Simulation summary

Formula & Space group & System & Theory & Result \\
\hline
cubic ScPb2TaO6 & Fm-3m, no. 225 & at 3 GPa & PBEsol & hole mass (harmonic mean over directions) 0.442 m_e \\
Ga6AlAsSb6 & R3m, no. 160 & -2% biaxial strain in the (0001) plane & PBEsol & calculated band gap 0.00 eV \\
ordered In0.5Ga2.5BAs4 & R3m, no. 160 & - & PET-OMat-S (machine-learned potential) & elastic constant C44 35.54 GPa; Poisson's ratio (Hill average) 0.257; Vickers hardness (empirical estimate) 5.767 GPa; longitudinal speed of sound in a polycrystal 4.769 km/s; transverse speed of sound in a polycrystal 2.729 km/s; elastic Debye temperature 322.4 K \\
TaMnPt2 & I4/mmm, no. 139 & - & PBEsol & volume 14.7 Å³/atom \\